DFT results

r²SCAN+D4 gives neutral V_Al (site 2 of 8) in Al8N7P (space group Cm) (32-atom cell) (remark: doubtful) a net spin moment of the cell of 0.065 μB and a largest spin moment on one atom of 0.005 μB.
HSE06 gives a vanadium-on-Sn substitution in Cu2ZnSnS4 (space group Pmn21) (1 in 4) a calculated widest gap near the Fermi level of 1.207 eV, a calculated gap between filled and empty levels of 1.207 eV, a net spin moment of the cell of 1 μB and a largest spin moment on one atom of 1.137 μB.
rigid-ion Morse (force field) gives Mg3ZnO4 (space group Pm) a volume of 12.0 Å³ per atom.
HSE03 predicts that a free-standing 2D crystal of InGaS2 (space group Cm) (1 layer) has a calculated smallest direct gap of 3.149 eV.
r2SCAN predicts that neutral N_i in Z phase (NbCrN) (24-atom cell, from the pure elements) has a formation energy of 0.08 eV.
r²SCAN+rVV10 gives NiCu5Al6 (space group Cmmm) a density of states within about 0.4 eV of the Fermi level of 0.200 states/eV per atom.
HSE06 predicts that a (101)-oriented PrZnSbO surface (space group P4/nmm) (3.7 Å film) (remark: doubtful) has a calculated band gap of 1.10 eV.
HSE12 gives a (110)-oriented Y4ScCu5 surface (space group P4/mmm) (9.6 Å film) a calculated band gap of 0.00 eV.
PBEsol predicts that ZrNb2MoN4 (space group P3m1) has a bulk modulus of 323 GPa.
HSE06 gives Zr_Ti in Ti2O3 (space group Immm) (7.14% Zr) (remark: doubtful: the cell isn't fully relaxed) a density of states within about 0.4 eV of the Fermi level of 0.085 states/eV per atom.
HSE06 predicts that a (001)-oriented CsTlF2 surface (space group C2/m) (10.8 Å film) has an ionization energy of 6.30 eV.
PBEsol gives Mg8Au3Sn2 (space group Cmmm) a bulk modulus of 55 GPa.
r2SCAN predicts that neutral V_Zn (site 1 of 3) in LaZn4 (space group Cmcm) (30-atom cell, Zn-rich) has a formation energy of 1.38 eV.
HLE17 predicts that a (001)-oriented BeP2 surface (space group P21/c) (10.3 Å film) has an ionization energy of 6.31 eV.
BEEF-vdW gives a (10-10)-oriented NiCu2Zn3 surface (space group P-3m1) (10.6 Å film) (remark: doubtful: it includes the strain energy of another functional's geometry) a surface energy of 1.38 J/m².
HSE12 gives neutral S_Ag in NaAgGa2S4 (space group I-4) (32-atom cell) (remark: doubtful) a calculated widest gap near the Fermi level of 1.929 eV.
PBEsol gives a (110)-oriented La2IrPd surface (space group P4/mmm) (10.1 Å film) a surface energy of 0.79 J/m².
HSE06 predicts that the (010) surface of CsAsH2 (space group Cm) (14.8 Å film) has a calculated band gap of 2.50 eV.
r2SCAN predicts that neutral O_i in Ti6TaAlC4 (space group P-6m2) (48-atom cell) has a largest shift of a host atom of 0.086 Å.
r2SCAN predicts that neutral Rh_Ge in RhPtGe (space group F-43m) (24-atom cell) has a mean outward shift of the defect site's first shell of neighbours of 0.049 Å and a largest shift of a host atom of 0.055 Å.
r2SCAN predicts that a (0001)-oriented hexagonal LaBr3 surface (20.0 Å film) has an ionization energy of 6.83 eV.
LDA predicts that a (010)-oriented YO2 surface (space group C2/m) (7.4 Å film) (remark: doubtful: it includes the strain energy of another functional's geometry) has a surface energy of 1.55 J/m².
r²SCAN+rVV10 predicts that the (10-10) surface of Ba6PtNi (space group P-31c) (13.2 Å film) has a work function of 2.37 eV.
optB86b-vdW predicts that a free-standing 2D crystal of Hf4ZrS10 (space group C2/m) (2 layers) has a calculated band gap of 1.16 eV.
HISS gives a free-standing 2D crystal of Sn2PtS4Se2 (space group Cm) (1 layer) (remark: doubtful) an ionization energy of 6.89 eV.
r2SCAN predicts that a (11-20)-oriented Hf2ZrNbN4 surface (space group R-3m) (7.9 Å film) has a mean distance to the nearest neighbour of 2.138 Å, a distance between the film's outermost nuclei of 6.392 Å and a shortest distance between two atoms of 2.049 Å.
HSE06 gives Pb2Sn8Se5Te5 (space group P1) a calculated widest gap near the Fermi level of 0.285 eV and a calculated gap between filled and empty levels of 0.285 eV.
r²SCAN+SOC gives PtPd9Bi2 (space group P4/mmm) a density of states within about 0.4 eV of the Fermi level of 0.865 states/eV per atom.
PBEsol predicts that Cu2InSb (space group Pmc21) has a density of 8.483 g/cm³, a mean distance to the nearest neighbour of 2.593 Å, a lattice constant a of 4.083 Å, a lattice constant b of 5.187 Å, a lattice constant c of 6.723 Å and a mean distance from Sb to its 7 nearest neighbours of 2.795 Å.
PBEsol predicts that BaSrFeO4 (space group Cmcm) has a density of states within about 0.4 eV of the Fermi level of 0.392 states/eV per atom and a largest spin moment on one atom of 2.619 μB.
PET-OMat-S (machine-learned potential) gives Rb5Cl4I (space group I4/mmm) a bulk modulus of 12 GPa.
PBEsol predicts that a (010)-oriented Ga2Al3P4As surface (space group Imm2) (5.8 Å film) has a surface energy of 0.96 J/m².